First-principles data

## L12 YPt3 (space group Pm-3m, No. 221)
LAK results
DOS near E_F (about ±0.2 eV): 0.713 states/eV per atom

## rhombohedral BaSrRhGe (space group R3m, No. 160), -3% equibiaxial strain in (0001), other strain components zero
r²SCAN results
DOS near E_F (about ±0.2 eV): 0.970 states/eV per atom
elastic strain energy: 19.48 meV atom⁻¹
mean in-plane stress (negative in compression): -3.117 GPa